Density: calculated and measured

Na2S2O3 (P21/c)
- experiment: 2.345 g/cm³
- experiment: 2.3 g/cm³
- calculated, DFT-r2SCAN: 2.41 g/cm³

YAB (YAl3(BO3)4)
- experiment: 3.72 g/cm³ (huntite type, single crystal)
- calculated, DFT-HSE06: 3.747 g/cm³
- calculated, DFT-r2SCAN: 3.74 g/cm³
- calculated, r2SCAN+rVV10: 3.76 g/cm³
- calculated, r2SCANh: 3.77 g/cm³
- calculated, DFT-PBE: 3.64 g/cm³

A15 Nb3Al (Pm-3n)
- experiment: 7.3 g/cm³ (A15)
- experiment: 7.29 g/cm³
- experiment: 7.2 g/cm³
- calculated, DFT-PBEsol: 7.474 g/cm³
- calculated, DFT (LDA): 7.62 g/cm³
- calculated, DFT-PBE: 7.24 g/cm³
- calculated, DFT-r2SCAN: 7.29 g/cm³
- calculated, r2SCAN+rVV10: 7.34 g/cm³

SrO2 (I4/mmm)
- experiment: 4.78 g/cm³
- experiment: 4.71 g/cm³ (tetragonal, X-ray density)
- experiment: 4.7 g/cm³ (tetragonal)
- calculated, r2SCAN+U: 4.76 g/cm³
- calculated, rev-vdW-DF2: 4.74 g/cm³
- calculated, r2SCAN+U+rVV10: 4.83 g/cm³
- calculated, PBE0: 4.75 g/cm³
- calculated, DFT-r2SCAN: 4.76 g/cm³
- calculated, DFT-PBEsol: 4.825 g/cm³
- calculated, DFT-PBE: 4.572 g/cm³
- calculated, DFT-HSE06: 4.73 g/cm³